r2SCAN+rVV10 run on KZr8Ge8Sb4Te4 [Cmmm] finished: surface energy weighted by Wulff facet area fractions = 0.64 J/m², area fraction of the dominant facet family in the Wulff shape = 61 %, equilibrium morphology flatness = 3.75, particle elongation (Gibbs–Wulff construction) = 1.01, equilibrium morphology sphericity = 0.71, formation energy ΔE_f for a 5 nm crystallite = -0.669 eV atom⁻¹
r2SCAN+rVV10 run on Ba2Pt3Ge3 [P63/mcm] finished: shear modulus = 27 GPa, modulus of elasticity in tension = 71 GPa
r2SCAN run on CrCo₂Pd₄ [C2/m] finished: magnetic moment = 0.69 μB per atom
r2SCAN+rVV10 run on TlScO₂ [R-3m], (10-17) slab (remark: perhaps lowered by a distortion) finished: surface formation energy = 0.50 J/m²
HSE06 run on W₃TeSe₅ [Cmc2₁] finished: calculated E_g^dir = 1.70 eV, calculated E_g (with SOC) = 1.28 eV
r2SCAN+rVV10 run on Cs₂RbLi₂Te₂ [P4/nmm] finished: shear modulus = 7 GPa, modulus of elasticity in tension = 17 GPa
r2SCAN run on ZrAl₄C₄ [P-3m1], neutral aluminum vacancy defect (Vac(Al)) finished: total magnetic moment change ΔM upon vacancy formation = 0.00 Bohr magnetons
r2SCAN run on AgCu₂O₄ [P2₁/c] finished: largest atomic magnetic moment = 0.22 Bohr magnetons, μ_0M = 0.11 T, abs(P(E_F)) = 43 %, energy gain of the FM state over the most stable alternative spin configuration = 4 meV per magnetic atom
HSE06 run on BaGeN2 [Cmce], carriers: electrons finished: HSE06 electron effective mass along the lightest direction = 0.27 m_0, m_e* (HSE06, heaviest direction) = 0.47 m_0, assured electron density-of-states effective mass (HSE06) = 0.35 m_0, HSE06 Fermi surface complexity factor for electrons = 1, assured HSE06 conduction-band complexity factor = 1, min[E_CB2(k) − E_CB1(k)] for k near the CBM (HSE06) = 0.54 eV
r2SCAN+U run on Ba₇BiCu₄Ir₄O₂₄ [P-1] finished: crystallographic density D_x = 8.00 g cm⁻³, energy above the lowest-energy combination of other phases = 25 meV/atom
r2SCAN+rVV10 run on CrMoAs₂₂Te₁₂Se₂₄ [P1] finished: crystallographic density D_x = 5.59 g cm⁻³, energy above the lowest-energy combination of other phases = 22 meV/atom, E_coh = 3.00 eV atom⁻¹
r2SCAN+rVV10 run on AgGaP₂S₆ [P-31c] finished: incompressibility = 35 GPa
RPBE run on Ti₅AlGeSi₈ [Amm2], (001) slab finished: DFT (RPBE) adsorption energy for N* = -0.71 eV
r2SCAN run on V₇S₈ [P3₁21] finished: E_form = -1.30 eV atom⁻¹
HSE06 run on ThPo₂ [Pnma] finished: calculated E_g = 1.34 eV
r2SCAN run on BaEuO2 [R-3m] finished: E_form = -2.87 eV atom⁻¹
r2SCAN run on MgHf3N4 [Pm-3m] finished: E_form = -1.83 eV atom⁻¹
r2SCAN run on Li₂₃Zr₁₂N₂₃ [P1] finished: incompressibility = 135 GPa
r2SCAN run on PbHfO₄ [P2/c] finished: r2SCAN electronic dielectric constant = 5.29
r2SCAN+U run on FeTi3TaO10 [Fdd2] finished: crystallographic density D_x = 5.06 g cm⁻³, energy above the lowest-energy combination of other phases = 13 meV/atom
r2SCAN run on Ag₂CdSiSe₃S [Cm], (010) slab finished: adsorption energy of the undissociated CH₄ molecule with the r²SCAN meta-GGA = -0.16 eV
a learned potential, on a structure that the potential relaxed and DFT didn't run on K2ZnO2 [I4/mmm] finished: volume after relaxation with a machine-learning interatomic potential instead of DFT = 19.89 Å3/atom, MLIP formation energy (MLIP-relaxed structure, no DFT relaxation) = -1.486 eV atom⁻¹, ΔE_MLIP vs. competing phases (MLIP-relaxed, not DFT-relaxed) = 72 meV/atom
the study of a defect (r2SCAN+rVV10, against HSE06's band edges, with one trapped carrier's self-interaction removed) run on Li₂Mg₅In₂O₉ [Cm], lithium vacancy defect (Vac(Li)) finished: mid-gap defect formation energy in the most favourable chemical-potential limit = 1.20 eV
r2SCAN run on V4Mo3Tc [Pmmm], (111) surface finished: surface formation energy = 3.05 J/m²